Relaxed structures from a DFT study of interstitial H near the interface of HfO2 on Ga-terminated GaAs(001)

They can include metastable forms and reference structures, such as a clean host or a free molecule. Learned potentials proposed many of the starting structures, and made any amorphous part.

A periodic cell (As80Ga96H5Hf76O174, net moment 1 μB), relaxed in HSE06:
431
Lattice="11.3358 11.3358 0 -11.3358 11.3358 0 0.2078 -0.655 27.7449" pbc="T T T"
Ga -5.814 8.326 0.247
Ga 5.597 8.306 0.218
Ga 3.55 10.637 0.231
Ga -7.963 10.87 0.216
Ga -3.001 11.694 0.22
Ga 8.323 11.734 0.245
Ga -0.257 3.074 0.373
Ga 2.536 5.572 0.449
Ga -5.397 14.003 0.422
Ga -0.242 14.366 0.377
Ga 5.913 14.038 0.454
Ga 2.512 16.892 0.457
Ga 0.415 8.179 0.581
Ga 0.393 19.506 0.559
Ga -2.612 16.889 0.742
Ga -2.643 5.591 0.771
As -4.134 9.783 1.538
As 7.216 9.8 1.544
As 4.319 12.626 1.617
As 4.229 6.922 1.726
As 1.603 9.909 1.74
As -6.978 12.627 1.659
As -1.387 1.405 1.761
As -9.665 9.828 1.756
As -1.414 12.722 1.758
As 4.208 18.233 1.753
As 1.361 4.097 1.893
As -4.181 4.175 1.945
As 1.354 15.41 1.902
As -4.179 15.496 1.92
As -1.21 7.054 2.006
As -1.211 18.377 1.998
Ga 5.781 11.205 3.045
Ga -5.527 11.182 3.079
Ga 0.041 11.214 3.122
Ga -11.207 11.263 3.082
Ga -5.648 5.609 3.238
Ga 5.69 5.616 3.204
Ga 2.889 8.408 3.18
Ga -2.752 8.527 3.186
Ga 8.596 8.539 3.171
Ga -8.408 14.017 3.151
Ga 2.937 13.997 3.151
Ga 2.906 19.687 3.25
Ga -2.747 2.743 3.297
Ga -2.759 14.072 3.289
Ga 0.106 5.573 3.394
Ga 0.099 16.892 3.391
As 4.354 9.829 4.544
As -4.181 7.044 4.583
As 7.164 7.046 4.562
As -6.974 9.816 4.571
As -9.832 12.635 4.582
As -4.186 12.607 4.611
As 1.475 12.622 4.564
As 7.149 12.607 4.591
As -7.024 15.479 4.595
As 4.301 15.474 4.612
As -1.284 21.228 4.585
As -1.355 4.152 4.718
As 1.548 7.018 4.699
As -1.355 9.883 4.651
As -1.363 15.475 4.716
As 1.536 18.318 4.729
Ga 0.103 2.711 6.043
Ga -2.802 5.603 6.049
Ga -5.588 8.423 6.032
Ga 0.069 8.434 6.045
Ga 5.746 8.432 5.997
Ga -8.415 11.212 6.006
Ga 2.907 11.214 5.983
Ga 8.604 11.26 6.024
Ga 0.105 14.034 6.039
Ga -5.588 14.066 6.008
Ga 5.755 14.062 6.004
Ga -2.803 16.941 6.039
Ga 0.076 19.773 6.044
Ga 2.945 5.569 6.067
Ga -2.767 11.255 6.08
Ga 2.948 16.885 6.097
As 1.512 4.137 7.438
As -1.357 7.007 7.439
As 7.169 9.833 7.414
As -7.003 12.649 7.415
As 4.332 12.641 7.397
As -1.36 18.348 7.433
As -1.323 1.322 7.473
As -4.19 4.153 7.471
As -6.98 7 7.483
As 4.362 7.007 7.461
As -9.835 9.828 7.481
As -4.194 9.832 7.46
As 1.498 9.831 7.473
As -1.326 12.662 7.484
As -4.189 15.495 7.47
As 1.504 15.458 7.451
Ga 2.953 2.742 8.837
Ga 0.065 5.553 8.811
Ga 8.552 8.417 8.843
Ga 5.751 11.249 8.83
Ga 2.961 14.063 8.832
Ga 0.063 16.893 8.809
Ga 0.071 -0.096 8.91
Ga -2.741 2.739 8.891
Ga -5.586 5.581 8.914
Ga 5.752 5.597 8.906
Ga -8.419 8.4 8.904
Ga -2.779 8.413 8.851
Ga 2.917 8.4 8.889
Ga 0.076 11.24 8.91
Ga -5.6 11.255 8.864
Ga -2.739 14.082 8.896
As 1.487 6.912 10.246
As 1.484 18.245 10.25
As 1.557 1.341 10.26
As -1.323 4.185 10.294
As 4.326 4.158 10.293
As -4.168 7.027 10.311
As 7.167 7.038 10.317
As -6.985 9.845 10.302
As -1.409 9.824 10.283
As 4.365 9.841 10.28
As 9.917 9.826 10.283
As -4.175 12.647 10.295
As 7.157 12.638 10.286
As 1.568 12.673 10.261
As -1.32 15.528 10.299
As 4.327 15.472 10.301
Ga 0.185 2.791 11.644
Ga 0 8.315 11.574
Ga 0.205 14.138 11.641
Ga 0.001 19.657 11.569
Ga 2.881 5.525 11.739
Ga -2.745 5.615 11.704
Ga -5.571 8.459 11.749
Ga -8.381 11.282 11.709
Ga 2.97 11.272 11.699
Ga -5.575 14.085 11.694
Ga 5.764 14.063 11.708
Ga 2.878 16.846 11.736
Ga -2.738 16.961 11.71
Ga 5.761 8.469 11.759
Ga -2.858 11.176 11.777
Ga 8.46 11.173 11.781
As -1.271 1.343 12.912
As -9.844 9.706 12.859
As 1.503 9.701 12.851
As -1.246 12.685 12.899
As -7.01 6.99 13.039
As -4.166 4.217 13.122
As 4.321 7.007 13.062
As -4.171 15.563 13.12
As -1.393 7.016 13.167
As -6.963 12.719 13.179
As 4.377 12.692 13.197
As -1.374 18.356 13.171
As 1.513 4.106 13.254
As -4.278 9.805 13.344
As 1.514 15.448 13.274
As 7.039 9.819 13.37
Ga -0.164 10.886 14.066
Ga 11.153 10.881 14.073
Ga -2.742 13.973 14.248
Ga -2.761 2.625 14.275
Ga 2.753 8.295 14.399
Ga 2.782 19.634 14.374
Ga 5.567 5.495 14.487
Ga 0.252 5.823 14.48
Ga 5.566 16.822 14.478
Ga 0.267 17.178 14.516
Ga 3.261 2.996 14.658
Ga -2.646 8.503 14.708
Ga 8.694 8.508 14.687
Ga -5.324 11.669 14.678
Ga 3.263 14.312 14.662
Ga 5.964 11.653 14.776
O -1.508 9.946 14.948
O -3.73 12.59 14.908
O 9.805 9.959 14.966
O 7.519 12.644 14.968
O 1.608 6.974 15.059
O 1.648 18.314 15.079
O 4.279 4.407 15.322
O 4.293 15.716 15.318
H -7.975 9.269 15.435
H 3.291 9.277 15.489
O -10.783 11.216 15.738
O 0.601 11.184 15.73
O -2.309 14.316 16.045
O -2.293 2.956 16.066
O -5.409 6.101 16.185
O 5.939 6.085 16.2
O 3.137 13.307 16.17
O -8.22 13.385 16.192
O -0.231 5.408 16.254
O -0.265 16.777 16.269
O -3.146 7.804 16.38
O 8.236 7.802 16.372
O -0.481 8.074 16.479
O -5.505 12.188 16.474
O -0.41 19.463 16.503
O 5.823 12.102 16.604
O -5.842 9.137 16.844
O 5.443 9.07 16.854
Hf -0.838 10.157 16.94
Hf 10.479 10.187 16.961
Hf 1.684 12.227 17.031
Hf -9.678 12.251 17.026
Hf -3.493 12.779 17.014
Hf 1.342 6.953 17.118
O 3.407 7.221 17.142
Hf 7.825 12.784 17.056
O 0.766 14.079 17.126
Hf 1.439 18.378 17.134
O 0.766 2.752 17.158
O -8.004 11.13 17.157
O -2.543 11.142 17.194
O 8.758 11.136 17.229
O 3.505 18.612 17.191
Hf -0.931 3.81 17.295
Hf 4.222 5.245 17.271
Hf -0.935 15.148 17.277
Hf 4.239 16.606 17.254
O 3.365 11.095 17.383
Hf -4.96 7.583 17.508
Hf 6.438 7.574 17.481
O 2.194 5.107 17.632
O 2.207 16.488 17.589
O 1.611 8.946 17.746
O 1.715 20.336 17.794
Hf -1.652 7.319 17.893
Hf 3.691 9.181 17.866
Hf -7.528 9.354 17.902
Hf -1.584 18.654 17.891
Hf -6.774 12.715 17.955
Hf 4.548 12.763 18.077
O 0.042 0.282 18.198
O 0.065 11.583 18.185
O -2.083 5.293 18.306
O -7.244 14.813 18.286
O 4.068 14.81 18.256
O -2.071 16.641 18.313
O -2.168 2.328 18.592
O -4.773 13.276 18.642
O -2.154 13.655 18.562
O -5.984 6.043 18.724
O 5.326 6.137 18.709
O -1.072 9.133 18.721
O 6.564 13.291 18.682
O -1.025 20.485 18.747
Hf 1.959 14.927 18.821
Hf 1.987 3.532 18.865
O 0.173 6.916 18.859
O -3.447 7.788 18.916
O 7.93 7.804 18.914
O 0.231 18.279 18.854
O -8.836 12.851 18.963
O 2.428 12.914 18.975
O -0.071 3.85 19.201
O -6.426 11.136 19.164
O -0.058 15.222 19.176
O -6.286 8.437 19.367
O 5.008 8.563 19.378
Hf 0.842 8.945 19.657
Hf 0.892 20.292 19.667
O 4.634 11.668 19.765
Hf -0.74 1.133 19.86
Hf -0.714 12.403 19.863
O 2.56 7.298 20.044
O 2.702 10.014 19.99
O -8.607 10.056 20.047
O 2.56 18.64 20.061
Hf -1.706 4.704 20.197
Hf -1.698 16.027 20.195
Hf -3.649 13.432 20.294
O -2.497 11.765 20.443
Hf 7.664 13.455 20.351
Hf -6.8 6.741 20.543
O 8.832 11.788 20.455
O 2.286 4.573 20.588
Hf 4.532 6.767 20.554
O 0.118 10.663 20.63
O 2.308 15.9 20.578
O 0.238 22.072 20.668
Hf -6.455 9.97 20.807
O -3.596 15.424 20.846
O -3.607 4.112 20.863
Hf -3.413 8.046 20.86
Hf 7.952 8.044 20.859
Hf 4.883 9.987 20.883
O 0.81 1.876 21.046
Hf 2.52 11.846 20.967
O -1.594 2.748 21.097
O -2.076 6.529 21.106
Hf -9.03 11.757 21.142
O 0.852 13.13 21.067
O -1.553 14.058 21.061
O -2.05 17.864 21.096
O 5.046 4.765 21.283
O -4.557 9.691 21.311
O 6.793 9.705 21.317
O 5.071 16.09 21.315
O -4.881 6.803 21.378
O 6.463 6.81 21.354
O -0.173 5.098 21.538
Hf 1.471 6.378 21.496
O 0.45 8.148 21.508
O -0.159 16.406 21.531
Hf 1.47 17.711 21.492
O 0.482 19.503 21.517
O 9.271 9.388 21.641
O -2.093 9.366 21.665
O -7.832 13.511 21.713
O 3.633 13.508 21.716
O -4.573 12.487 21.81
O 6.767 12.489 21.88
O -6.947 8.335 21.966
O 4.385 8.343 21.983
O -7.179 11.261 22.131
Hf 3.42 4.06 22.229
Hf 3.437 15.399 22.231
Hf -3.251 10.943 22.292
Hf 8.127 10.956 22.307
O 4.12 11.173 22.348
Hf -0.051 3.141 22.448
O 3.259 6.21 22.426
Hf -0.022 14.433 22.425
Hf -4.644 16.272 22.422
O 3.253 17.535 22.43
Hf -4.626 4.977 22.453
Hf -0.234 9.865 22.595
O 1.659 10.75 22.594
Hf -0.236 21.182 22.628
O -9.694 10.735 22.754
Hf -1.276 6.337 23.088
O 9.965 11.547 23.127
Hf -1.27 17.62 23.092
O 1.66 3.901 23.218
O -1.412 11.499 23.175
O 1.679 15.195 23.203
O -3.326 17.537 23.321
O -3.334 6.285 23.357
Hf -6.616 12.794 23.388
Hf 4.804 12.818 23.395
O -1.398 4.27 23.544
O 0.71 6.432 23.526
O -1.386 15.541 23.515
O 0.72 17.737 23.517
O -4.966 14.38 23.564
O 6.394 14.401 23.6
O -1.168 8.343 23.75
O -1.173 19.631 23.735
Hf -7.171 7.64 23.864
Hf 4.224 7.589 23.877
O 0.364 1.997 24.025
O 5.575 5.618 24.042
O -5.742 5.642 24.071
O 7.862 10.236 24.138
O -3.671 10.265 24.11
O 0.343 13.348 24.065
O 3.92 3.408 24.198
O 3.938 14.75 24.201
O -6.978 9.774 24.425
Hf 2.538 10.41 24.398
O 6.156 7.962 24.471
O 2.351 8.309 24.496
O 4.433 9.685 24.454
O -8.337 12.443 24.498
O 3.024 12.451 24.523
O 2.308 19.634 24.547
O -5.3 8.002 24.604
O 0.323 10.282 24.724
Hf -8.906 10.389 24.708
O -5.433 12.044 24.834
O 5.996 12.015 24.81
O 0.176 21.577 24.772
Hf -0.755 0.732 25.139
Hf 1.939 2.938 25.083
Hf -0.722 12.01 25.133
Hf 1.965 14.266 25.079
Hf 6.279 9.796 25.245
O 3.352 17.465 25.228
O -2.159 2.182 25.291
O 3.381 6.141 25.252
O -1.684 6.31 25.292
Hf -3.928 6.53 25.311
Hf -5.176 9.87 25.305
O -2.162 13.454 25.311
Hf -4.175 13.669 25.318
O -1.673 17.557 25.253
Hf -3.881 17.827 25.279
Hf 1.432 6.605 25.41
Hf 7.169 13.696 25.364
Hf 1.402 17.908 25.414
O -3.541 4.405 25.531
Hf -1.445 15.533 25.537
O -3.539 15.688 25.496
Hf -1.448 4.273 25.571
O 0.645 4.591 25.576
Hf -1.436 8.758 25.64
O 0.647 15.877 25.573
Hf -1.43 20.178 25.613
Hf 4.778 4.683 25.695
Hf 4.767 16.042 25.704
O -3.326 8.333 26.146
O 8.037 8.307 26.118
O 0.531 1.813 26.455
O 0.123 7.936 26.545
O -1.699 10.646 26.464
O 2.64 10.63 26.543
O 9.604 10.707 26.486
O 0.633 13.014 26.508
O 0.072 19.256 26.539
O -8.843 10.633 26.62
O -5.575 14.384 26.628
O 5.743 14.409 26.642
O 3.122 3.885 26.659
O -5.473 6.237 26.713
O 5.907 6.219 26.674
O 3.113 15.219 26.663
H 2.061 11.336 26.859
O 5.324 9.247 27.044
O -6.246 9.273 27.182
O -4.016 12.235 27.188
O 7.359 12.336 27.232
H -3.052 17.218 27.444
H -3.087 5.93 27.483
O 1.776 6.319 27.513
O 1.761 17.642 27.508
O -1.288 3.751 27.574
O -1.263 15.037 27.552

A periodic cell (As80Ga96H5Hf76O174, charge -1), relaxed in HSE06:
431
Lattice="11.3358 11.3358 0 -11.3358 11.3358 0 0.2078 -0.655 27.7449" pbc="T T T"
Ga -5.814 8.324 0.239
Ga -7.972 10.843 0.227
Ga -2.996 11.643 0.222
Ga -0.317 3.045 0.39
Ga 2.588 5.618 0.442
Ga 3.24 10.798 0.447
Ga -5.415 13.947 0.391
Ga 5.874 14.149 0.45
Ga -0.211 14.327 0.412
Ga 2.494 16.886 0.455
Ga 0.365 8.148 0.568
Ga 5.299 9.438 0.552
Ga 0.383 19.511 0.563
Ga -2.611 16.843 0.696
Ga -2.672 5.585 0.766
As 4.36 7.047 1.528
As -4.142 9.769 1.553
As 9.816 12.65 1.621
As -6.999 12.613 1.663
As 4.304 12.72 1.694
As -9.692 9.835 1.772
As -1.43 12.71 1.772
As 4.188 18.246 1.752
As 1.362 4.112 1.851
As 1.496 9.84 1.856
As 7.258 9.977 1.865
As 1.343 15.432 1.936
As -4.206 15.484 1.872
As -4.207 4.207 1.987
As -1.228 7.03 2.019
As -1.264 18.388 1.977
Ga 0.051 -0.013 3.019
Ga 5.649 5.67 3.097
Ga 2.97 8.321 3.141
Ga -5.543 11.18 3.077
Ga -8.439 14.03 3.135
Ga -2.718 2.711 3.231
Ga -2.753 8.523 3.187
Ga 0.03 11.277 3.171
Ga 5.77 11.364 3.23
Ga 2.925 14.064 3.211
Ga -5.662 5.652 3.257
Ga 8.582 8.482 3.289
Ga -2.79 14.089 3.273
Ga 2.884 19.698 3.252
Ga 0.126 5.555 3.385
Ga 0.056 16.927 3.386
As -7.021 15.503 4.544
As 7.115 7.002 4.591
As -4.183 7.065 4.605
As -6.987 9.818 4.576
As 4.322 9.846 4.561
As -1.343 9.885 4.643
As 10.057 9.912 4.598
As -9.862 12.633 4.558
As -4.197 12.612 4.603
As 1.479 12.652 4.604
As -1.361 4.144 4.692
As 1.569 7.013 4.686
As 7.175 12.723 4.691
As -1.386 15.484 4.711
As 4.299 15.522 4.654
As 1.51 18.333 4.734
Ga 0.096 2.715 6.028
Ga -2.794 5.601 6.037
Ga -5.596 8.44 6.043
Ga 0.093 8.435 6.032
Ga 5.728 8.446 6.002
Ga -8.438 11.224 5.989
Ga 2.895 11.215 6.013
Ga 8.603 11.268 6.042
Ga -5.603 14.087 5.98
Ga 2.954 5.558 6.052
Ga -2.764 11.27 6.065
Ga 0.083 14.06 6.05
Ga 5.752 14.133 6.07
Ga -2.824 16.93 6.056
Ga 2.921 16.915 6.113
Ga 0.069 19.797 6.056
As 1.513 4.135 7.427
As -1.346 7.013 7.425
As 7.161 9.839 7.42
As -7.011 12.66 7.395
As 4.327 12.659 7.41
As -1.371 18.354 7.431
As -1.319 1.333 7.483
As -4.18 4.199 7.514
As -6.987 7.016 7.495
As 4.353 7.008 7.462
As -9.835 9.841 7.491
As -4.184 9.846 7.455
As 1.489 9.835 7.492
As -1.333 12.668 7.489
As -4.204 15.486 7.48
As 1.491 15.472 7.463
Ga 2.95 2.744 8.83
Ga 0.073 5.558 8.8
Ga -2.771 8.418 8.841
Ga 8.546 8.422 8.845
Ga -5.601 11.27 8.848
Ga 5.749 11.26 8.834
Ga 2.952 14.074 8.842
Ga 0.05 16.907 8.815
Ga 0.071 -0.085 8.917
Ga -2.736 2.748 8.899
Ga -5.593 5.611 8.94
Ga 5.747 5.603 8.907
Ga -8.422 8.414 8.913
Ga 2.915 8.399 8.894
Ga 0.067 11.247 8.92
Ga -2.749 14.081 8.903
As 1.485 6.913 10.248
As 1.563 1.344 10.264
As -1.314 4.194 10.292
As 4.323 4.159 10.29
As -4.162 7.048 10.32
As 7.165 7.041 10.32
As -1.412 9.825 10.288
As 4.364 9.846 10.279
As 9.916 9.83 10.283
As -6.976 9.856 10.298
As -4.178 12.643 10.299
As 7.158 12.646 10.289
As 1.562 12.68 10.269
As -1.325 15.529 10.301
As 4.319 15.482 10.311
As 1.483 18.251 10.253
Ga 0.191 2.798 11.642
Ga 0 8.316 11.578
Ga 0.002 19.663 11.569
Ga 2.884 5.527 11.737
Ga -2.74 5.621 11.701
Ga -8.374 11.284 11.71
Ga 2.969 11.275 11.698
Ga -5.577 14.085 11.689
Ga 0.2 14.144 11.651
Ga 5.763 14.069 11.708
Ga 2.868 16.85 11.749
Ga -2.741 16.961 11.711
Ga -5.569 8.471 11.756
Ga 5.76 8.475 11.759
Ga -2.864 11.172 11.784
Ga 8.463 11.18 11.779
As 1.509 9.7 12.85
As -1.262 1.344 12.907
As -9.836 9.704 12.859
As -1.249 12.684 12.901
As -7.007 6.992 13.039
As -4.16 4.222 13.115
As 4.323 7.01 13.06
As -4.171 15.558 13.115
As 1.521 4.107 13.25
As -1.39 7.013 13.171
As -6.957 12.718 13.178
As 4.376 12.695 13.193
As -1.369 18.357 13.166
As 1.5 15.455 13.291
As -4.275 9.801 13.357
As 7.04 9.829 13.364
Ga -0.158 10.885 14.062
Ga 11.168 10.886 14.073
Ga -2.749 2.633 14.268
Ga -2.745 13.971 14.252
Ga 2.759 8.294 14.405
Ga 2.785 19.627 14.38
Ga 5.567 5.489 14.477
Ga 0.264 5.822 14.475
Ga 5.572 16.822 14.475
Ga 0.254 17.189 14.546
Ga 3.263 2.993 14.655
Ga -2.641 8.493 14.72
Ga 8.701 8.517 14.665
Ga -5.321 11.667 14.681
Ga 3.262 14.312 14.66
Ga 5.965 11.659 14.774
O -1.49 9.929 14.942
O -3.722 12.578 14.905
O 9.816 9.961 14.955
O 7.511 12.665 14.958
O 1.609 6.981 15.058
O 1.668 18.293 15.088
O 4.275 4.41 15.313
O 4.301 15.711 15.31
H -7.975 9.266 15.436
H 3.301 9.289 15.481
O -10.766 11.216 15.735
O 0.612 11.18 15.723
O -2.315 14.314 16.044
O -2.268 2.952 16.052
O -0.188 5.389 16.246
O -5.397 6.091 16.183
O 5.96 6.064 16.186
O 3.144 13.297 16.161
O -8.205 13.372 16.178
O 8.261 7.787 16.34
O -0.303 16.799 16.298
O -3.143 7.796 16.389
O -0.484 8.051 16.486
O -5.494 12.182 16.474
O -0.367 19.468 16.478
O 5.833 12.089 16.602
O 5.459 9.045 16.826
O -5.831 9.134 16.844
Hf -0.817 10.139 16.935
Hf 10.489 10.182 16.955
Hf 1.696 12.218 17.029
Hf -9.662 12.252 17.029
Hf -3.478 12.761 17.016
Hf 7.837 12.787 17.044
Hf 1.35 6.929 17.124
O 3.412 7.204 17.103
O 0.768 14.071 17.114
Hf 1.473 18.381 17.147
O 0.79 2.743 17.159
O -7.987 11.13 17.156
O -2.524 11.123 17.18
O 8.768 11.139 17.21
O 3.532 18.605 17.191
Hf -0.9 3.799 17.288
Hf 4.233 5.231 17.271
Hf -0.939 15.125 17.295
Hf 4.252 16.593 17.251
O 3.377 11.082 17.381
Hf -4.96 7.576 17.514
Hf 6.462 7.554 17.459
O 2.218 16.479 17.579
O 2.212 5.101 17.676
O 1.62 8.934 17.726
Hf 3.708 9.156 17.835
Hf -1.548 18.613 17.836
O 1.742 20.334 17.798
Hf -1.651 7.321 17.915
Hf -7.508 9.364 17.914
Hf -6.755 12.701 17.963
Hf 4.558 12.751 18.081
O 0.053 0.273 18.19
O 0.087 11.559 18.183
O 4.076 14.798 18.25
O -2.062 5.289 18.288
O -7.224 14.796 18.276
O -2.064 16.619 18.334
O -2.131 13.627 18.542
O -2.156 2.342 18.575
O -4.754 13.241 18.649
O -5.975 6.029 18.72
O 5.345 6.147 18.678
O -1.053 9.133 18.723
O 6.574 13.291 18.665
O -1.015 20.461 18.718
Hf 1.963 14.917 18.816
O 0.241 18.269 18.849
Hf 2.023 3.526 18.925
O 0.182 6.904 18.87
O -3.449 7.798 18.92
O 7.973 7.752 18.88
O -8.813 12.838 18.976
O 2.433 12.906 18.971
O -0.055 3.831 19.2
O -6.41 11.104 19.157
O -0.051 15.203 19.18
O 5.015 8.557 19.35
O -6.276 8.425 19.37
Hf 0.869 8.944 19.646
Hf 0.902 20.299 19.665
Hf -0.713 1.148 19.848
O 4.638 11.669 19.771
Hf -0.7 12.371 19.861
O 2.572 7.298 19.992
O 2.726 10.001 19.993
O -8.601 10.058 20.049
O 2.558 18.618 20.046
Hf -1.708 4.691 20.18
Hf -1.708 15.998 20.218
Hf -3.631 13.396 20.31
Hf 7.682 13.46 20.327
O -2.474 11.724 20.44
O 8.856 11.787 20.405
Hf -6.811 6.726 20.538
Hf 4.538 6.767 20.541
O 2.306 4.547 20.632
O 0.154 10.647 20.638
O 2.309 15.877 20.572
O 0.244 22.081 20.66
O -3.607 4.112 20.841
Hf 7.995 8.038 20.816
Hf -6.454 9.95 20.817
O -3.606 15.386 20.845
Hf -3.424 8.038 20.87
Hf 4.899 9.963 20.869
O 0.831 1.889 21.037
Hf 2.545 11.825 20.978
O -1.545 14.022 21.038
O -1.583 2.744 21.092
O 5.024 4.785 21.144
O -2.079 6.524 21.077
O 0.864 13.09 21.076
O 6.832 9.704 21.201
Hf -9.02 11.767 21.154
O -2.106 17.802 21.195
O 5.064 16.081 21.292
Hf 1.456 6.354 21.425
O -4.895 6.797 21.367
O 6.501 6.815 21.35
O -4.56 9.686 21.351
O -0.189 5.095 21.513
O 0.461 8.141 21.484
O -0.165 16.363 21.534
Hf 1.444 17.691 21.484
O 0.509 19.506 21.504
O 9.316 9.376 21.577
O -2.082 9.343 21.666
O 3.652 13.484 21.72
O -4.511 12.476 21.841
O 6.793 12.484 21.837
O -7.811 13.563 21.773
O -6.97 8.32 21.957
O 4.458 8.327 22.006
O -7.188 11.26 22.112
Hf 8.149 10.948 22.227
Hf 3.444 15.382 22.226
Hf -3.22 10.918 22.322
Hf -0.011 3.167 22.435
Hf 3.527 4.151 22.357
Hf -4.637 4.955 22.442
O 3.201 6.262 22.366
O 4.181 11.143 22.357
Hf -0.012 14.389 22.422
Hf -4.675 16.306 22.38
O 3.232 17.514 22.421
Hf -0.197 9.836 22.593
O 1.712 10.721 22.614
Hf -0.232 21.155 22.621
O -9.698 10.709 22.744
Hf -1.279 6.334 23.061
O 9.935 11.511 23.13
O 1.683 3.913 23.232
O -1.361 11.472 23.17
O 1.691 15.134 23.186
Hf -1.314 17.529 23.174
O -3.344 6.274 23.331
Hf -6.692 12.758 23.43
Hf 4.84 12.797 23.384
O -1.387 4.284 23.533
O 0.698 6.415 23.497
O 6.379 14.423 23.549
O -1.42 15.438 23.477
O -3.404 17.411 23.504
O 0.698 17.676 23.494
O -5.008 14.386 23.621
O 5.183 5.435 23.719
O -1.158 8.331 23.742
O -1.154 19.577 23.728
Hf 4.193 7.511 23.901
Hf -7.204 7.625 23.857
O 0.339 1.99 24.001
O 7.863 10.015 23.951
O -5.771 5.648 24.051
O -3.606 10.22 24.146
O 0.312 13.373 24.134
O 3.842 3.242 24.233
O 3.936 14.743 24.204
O -7.013 9.734 24.433
Hf 2.548 10.375 24.446
O 2.332 8.28 24.512
O -8.397 12.359 24.527
O 3.072 12.411 24.535
O 2.252 19.595 24.513
O -5.31 8.001 24.553
O 4.427 9.62 24.561
O 6.052 7.732 24.734
O 0.363 10.241 24.715
Hf -8.946 10.343 24.727
O 6.13 12.008 24.713
O -5.431 11.959 24.798
O 0.166 21.594 24.777
Hf -0.791 0.744 25.132
Hf 1.889 2.907 25.099
Hf 6.361 9.699 25.119
Hf 2.006 14.238 25.082
O -2.167 2.222 25.234
O 3.319 6.081 25.244
Hf -0.69 11.935 25.153
O 3.31 17.463 25.234
O -1.716 6.333 25.284
Hf -3.965 6.53 25.278
Hf -5.18 9.856 25.295
O -2.157 13.303 25.325
Hf -4.17 13.606 25.306
O -1.521 17.367 25.277
Hf 1.398 6.581 25.397
Hf 7.166 13.719 25.365
Hf 1.342 17.874 25.407
O -3.566 4.427 25.512
Hf -1.346 15.334 25.506
Hf -3.792 17.678 25.522
Hf -1.471 4.282 25.561
O 0.607 4.576 25.574
Hf 4.723 4.565 25.63
Hf -1.489 8.703 25.631
O -3.391 15.527 25.6
O 0.72 15.809 25.567
Hf -1.391 20.198 25.592
Hf 4.736 16.063 25.694
O 8.208 8.152 26.126
O -3.384 8.317 26.162
O 9.441 10.725 26.373
O 0.487 1.798 26.453
O 5.941 5.776 26.528
O 0.084 7.923 26.549
O -1.668 10.581 26.491
O 0.662 12.949 26.549
O 0.089 19.272 26.539
O -8.878 10.563 26.644
O 2.527 10.688 26.619
O -5.622 14.233 26.57
O 5.693 14.45 26.611
O 3.081 3.854 26.675
O -5.497 6.249 26.698
O 3.114 15.201 26.682
H 1.939 11.438 26.817
O 6.46 10.044 27.047
O -6.243 9.267 27.177
O -4.027 12.15 27.192
O 7.421 12.615 27.242
H -3.111 5.934 27.49
O 1.752 6.322 27.51
H -3.042 17.254 27.469
O 1.713 17.612 27.511
O -1.318 3.756 27.565
O -1.215 14.999 27.57
Ga 8.116 10.944 27.735
